PdAu, (11-20) film, about 7 Å thick ({110} on the underlying cubic axes), with Ag for the outermost Pd by DFT-PBEsol (remark: doubtful) -> density of states within about 0.2 eV of the Fermi level 0.395 states/eV per atom
CuTlSe2 (110) surface in I-42d, d_slab = 4.1 Å by HSEsol -> calculated band gap 0.90 eV
CdI2-type SnSe2, isolated sheet, number of layers: 4 by PBE+D3 -> electron affinity 5.56 eV; vs experiment: SnSe2 (P-3m1): electron affinity 5.18 eV (n-type)
Hg in P6/mmm, neutral Hg self-interstitial (Hg_i), 27-site supercell, all Δμ = 0 relative to the elemental phases by MACE-MPA-0 (machine-learned potential) -> formation energy 0.24 eV
Mn3Cu2AuSn2 in Pm by DFT-PBE -> mean distance from Cu to its 12 nearest neighbours 2.812 Å, mean distance from Au to its 12 nearest neighbours 2.833 Å
rock-salt ScN in Fm-3m, (001) surface, 9.0 Å film by WC -> work function 3.52 eV
half-Heusler LuNiSb in F-43m, neutral Sb-site vacancy (V_Sb), 24-site supercell, all Δμ = 0 relative to the elemental phases by AM05 -> formation energy 4.88 eV
YNbC2 in R-3m, neutral C-site vacancy (V_C), 28-atom supercell by DFT-PBE -> density of states within about 0.4 eV of the Fermi level 0.272 states/eV per atom
wurtzite CdSe (10-10) surface, d_slab = 14.9 Å by DFT-PBEsol -> mean distance to the nearest neighbour 2.596 Å, distance between the film's outermost nuclei 12.89 Å, shortest distance between two atoms 2.518 Å
SnGeS3Se in C2/m by DFT-PBE (remark: doubtful: the gap is so narrow that the bands may be inverted) -> hole mass (harmonic mean over directions) 0.660 m_e
InGa4As3Sb2 in Cm by DFT (LDA) (remark: doubtful: it includes the strain energy of another functional's geometry) -> formation energy -0.21 eV/atom
B3 ZnO (110) surface, d_slab = 8.1 Å by HSE06@PBE -> calculated band gap 2.88 eV; vs experiment: bulk ZnO (zinc blende, F-43m): band gap 3.27 eV